## reactant complex of the gas-phase protolysis Sc(N(CH3)2)3 + HI → Sc(N(CH3)2)2I + HN(CH3)2, singlet state
ωB97X-D3(BJ) results
H–N distance (bond formed in the reaction): 4.59 Å
MBO of the H–N bond that forms in the reaction: 0.02

## transition state of the gas-phase protolysis Ir(Me-amd)(CO)2 + HCOOH → Ir(HCOO)(CO)2 + HMe-amd, singlet path; HMe-amd: N,N'-dimethylacetamidine, Me-amd: N,N'-dimethylacetamidinate
ωB97X-D3(BJ) results
incipient H–N bond distance: 1.11 Å
H–N Mayer bond order (forming bond): 0.71

## the transition state of the gas-phase protolysis Ti(N(CH3)2)2Cl2 + HI → Ti(N(CH3)2)Cl2I + HN(CH3)2, singlet path
ωB97X-D3(BJ) results
incipient H–N bond distance: 1.54 Å
H–N Mayer bond order (forming bond): 0.17

## transition state of the gas-phase protolysis Ru(Me-amd)2(CO)2 + (CH3)3CNH2 → Ru((CH3)3CNH)(Me-amd)(CO)2 + HMe-amd, singlet path; HMe-amd: N,N'-dimethylacetamidine, Me-amd: N,N'-dimethylacetamidinate
ωB97X-D3(BJ) results
incipient H–N bond distance: 1.17 Å
H–N Mayer bond order (forming bond): 0.62

## product complex (PC) of the gas-phase protolysis reaction Sc(N(CH₃)₂)3 + HCOOH → Sc(N(CH₃)₂)2(HCOO) + HN(CH₃)₂, singlet state
ωB97X-D3(BJ) results
H–N distance (bond formed in the reaction): 1.02 Å
MBO of the H–N bond that forms in the reaction: 0.94

## the reactant complex of the gas-phase protolysis V(N(CH3)2)4 + CH3OH → V(N(CH3)2)3(CH3O) + HN(CH3)2, doublet
ωB97X-D3(BJ) results
H–N distance (bond formed in the reaction): 1.90 Å
MBO of the H–N bond that forms in the reaction: 0.06

## the reactant complex of the gas-phase reaction Ta(N(CH3)2)5 + SiH3OH → Ta(N(CH3)2)4(OSiH3) + HN(CH3)2, singlet; second reactant: a molecular model of a lone silanol, in its smallest model; surface modeled: silica
ωB97X-D3(BJ) results
H–N distance (bond formed in the reaction): 2.57 Å
MBO of the H–N bond that forms in the reaction: 0.00